{"compound": "2H-AlN", "system": "W_Al defect, charge 0, spin 3/2, about Cs symmetry, nucleus: Al with 4 N at 1.87 to 1.90 Å, 3.18 Å from the atom with the most spin, mean of 2 alike", "method": "PBEsol on HSE06 geometries", "remark": "the ground state is unsure", "²⁷Al nuclear quadrupole coupling constant (NQCC) [MHz]": -2.51, "integrated spin magnetization in the atom's Voronoi volume [electrons]": 0.018}